Calculated properties

At the CCSD(T)//ωB97X-D3(BJ) level, the ionizing electron–SiF4(NH3) collision in the gas phase that yields the SiF4 cation, a neutral NH3 fragment and 2 free electrons (remark: not checked against measurements) shows a 0 K thermochemical limit for the reaction of 15.82 eV. According to B2GP-PLYP-D3(BJ)//ωB97X-D3(BJ), the gas-phase dissociative electron attachment e⁻ + SiOI → SiO + I⁻ (remark: not checked against measurements) has a 0 K thermochemical limit for the reaction of -2.35 eV. According to r²SCAN-D4//ωB97X-D3(BJ), the gas-phase reaction e + RuH2(PF3)4 → PF3⁺ + RuH2(PF3)3 + 2e (remark: not checked against measurements) has a 0 K thermochemical limit for the reaction of 13.01 eV. At the B2GP-PLYP-D3(BJ)//ωB97X-D3(BJ) level, the gas-phase dissociative electron attachment e⁻ + Me2S2 → CH3SSCH2⁻ + H (parent molecule: dimethyl disulfide) (remark: not checked against measurements) shows a 0 K thermochemical limit for the reaction of 2.41 eV. According to ωB97M-V//ωB97X-D3(BJ), the gas-phase ion-pair formation e⁻ + HfCp(OMe) → Hf(OMe)⁺ + Cp⁻ + e⁻ (remark: not checked against measurements; spin-contaminated) has a 0 K thermochemical limit for the reaction of 8.64 eV. At the PBE0-D3(BJ)//ωB97X-D3(BJ) level, the gas-phase dissociative ionization e⁻ + NiF(dmamp) → NiF + dmamp⁺ (rearranged) + 2 e⁻ (dmamp: 1-dimethylamino-2-methyl-2-propoxo) (remark: not checked against measurements) shows a 0 K thermochemical limit for the reaction of 9.39 eV. According to CCSD(T)//ωB97X-D3(BJ), the gas-phase dissociative ionization e⁻ + SiH(NMe2)2 → SiH(NMe2)⁺ + NMe2 + 2 e⁻ (remark: not checked against measurements) has a 0 K thermochemical limit for the reaction of 10.27 eV. At the ωB97M-V//ωB97X-D3(BJ) level, the gas-phase ion-pair formation e⁻ + CH2=NH → H2CN⁺ (rearranged) + H⁻ + e⁻ (parent molecule: methanimine) (remark: not checked against measurements) shows a 0 K thermochemical limit for the reaction of 10.32 eV. According to CCSD(T)//ωB97X-D3(BJ), electron-impact cracking of BiOF gas to BiO⁺ + F + 2e⁻ (remark: not checked against measurements) has a 0 K thermochemical limit for the reaction of 11.97 eV. At the B2GP-PLYP-D3(BJ)//ωB97X-D3(BJ) level, the ionizing collision of an electron with a free Si3Cl8 molecule producing SiCl3SiClSiCl3 + Cl⁺ + 2e (parent molecule: octachlorotrisilane) (remark: not checked against measurements) shows a 0 K thermochemical limit for the reaction of 17.31 eV. At the CCSD(T)//ωB97X-D3(BJ) level, formation of the PF3⁺ fragment ion via e⁻ + Rh(PF3) → Rh + PF3⁺ + 2e⁻ in the gas phase (remark: not checked against measurements; a ground state's spin is unsure; an atom's spin-orbit lowering may be too small) shows a 0 K thermochemical limit for the reaction of 13.57 eV. According to PBE0-D3(BJ)//ωB97X-D3(BJ), the gas-phase dissociative ionization e⁻ + Si(allyl)(OMe)3 → Si(OMe)3⁺ + allyl + 2 e⁻ (remark: not checked against measurements) has a 0 K thermochemical limit for the reaction of 9.42 eV. According to B2GP-PLYP-D3(BJ)//ωB97X-D3(BJ), the reaction CH2FCl(g) + e⁻ → CHFCl(g) + H⁻(g) (remark: not checked against measurements) has a 0 K thermochemical limit for the reaction of 3.59 eV. According to B2GP-PLYP-D3(BJ)//ωB97X-D3(BJ), the gas-phase ion-pair formation e⁻ + HfCl3(Me-amd) → HfCl3⁺ + Me-amd⁻ + e⁻ (Me-amd: N,N'-dimethylacetamidinato) (remark: not checked against measurements) has a 0 K thermochemical limit for the reaction of 11.42 eV. At the r²SCAN-D4//ωB97X-D3(BJ) level, the gas-phase ion-pair formation e⁻ + GaMe(OMe)2 → Ga(OMe)2⁺ + CH3⁻ + e⁻ (remark: not checked against measurements) shows a 0 K thermochemical limit for the reaction of 10.60 eV. At the CCSD(T)//ωB97X-D3(BJ) level, the gas-phase dissociative electron attachment e⁻ + SeH(SMe) → SeH + SMe⁻ (remark: not checked against measurements) shows a 0 K thermochemical limit for the reaction of 0.50 eV. According to PBE0-D3(BJ)//ωB97X-D3(BJ), the gas-phase dissociative electron attachment e⁻ + CF3CH2OCF2CHF2 → CF3CH2OCF2 + CHF2⁻ (parent molecule: 1,1,2,2-tetrafluoroethyl 2,2,2-trifluoroethyl ether) (remark: not checked against measurements) has a 0 K thermochemical limit for the reaction of 3.31 eV. At the PBE0-D3(BJ)//ωB97X-D3(BJ) level, the gas-phase dissociative electron attachment e⁻ + SnMe(OH) → SnMe⁻ + OH (remark: not checked against measurements) shows a 0 K thermochemical limit for the reaction of 2.87 eV. According to ωB97M-V//ωB97X-D3(BJ), the gas-phase dissociative electron attachment e⁻ + Si(OH)(OEt)2 → Si(OEt)2 + OH⁻ (remark: not checked against measurements) has a 0 K thermochemical limit for the reaction of 1.49 eV. At the B2GP-PLYP-D3(BJ)//ωB97X-D3(BJ) level, the gas-phase dissociative ionization e⁻ + InEt(hmds) → InEt⁺ + hmds + 2 e⁻ (hmds: bis(trimethylsilyl)amido) (remark: not checked against measurements) shows a 0 K thermochemical limit for the reaction of 9.10 eV. At the B2GP-PLYP-D3(BJ)//ωB97X-D3(BJ) level, the gas-phase dissociative electron attachment e⁻ + GaMe3(CO) → GaMe2(CO)⁻ + CH3 (remark: not checked against measurements) shows a 0 K thermochemical limit for the reaction of 2.12 eV. According to r²SCAN-D4//ωB97X-D3(BJ), the gas-phase reaction e + AlH3(NH3) → NH3⁺ + AlH3 + 2e (remark: not checked against measurements) has a 0 K thermochemical limit for the reaction of 11.12 eV. According to PBE0-D3(BJ)//ωB97X-D3(BJ), the gas-phase dissociative ionization e⁻ + Zn(MeCp)2 → Zn(MeCp) + MeCp⁺ + 2 e⁻ (remark: not checked against measurements; a ground state's spin is unsure) has a 0 K thermochemical limit for the reaction of 10.33 eV. At the B2GP-PLYP-D3(BJ)//ωB97X-D3(BJ) level, the gas-phase dissociative ionization e⁻ + BMeF2 → BMeF⁺ + F + 2 e⁻ (remark: not checked against measurements) shows a 0 K thermochemical limit for the reaction of 14.24 eV.